Formula  Case  Theory  Remark  Vertical charge transition level above the Ge VBM (charge +1 → 0) [eV]  E_rel (q: +1 → 0, after the vertical transition) [eV]  Vertical charge transition level above the Ge VBM (charge 0 → +1) [eV]  E_rel (q: 0 → +1, after the vertical transition) [eV]  Total mass-weighted displacement, +1/0 [amu^½ Å]
H_i close to the Ge(111)–GeO2 boundary  6.2 Å into the Ge from interface 1, bonded to 2 Ge at charge +1, bonded to 1 Ge at charge -1  HSE06  one site in one model; a metastable level; this method missed its lab check  0.57  0.06  0.45  0.06  1.7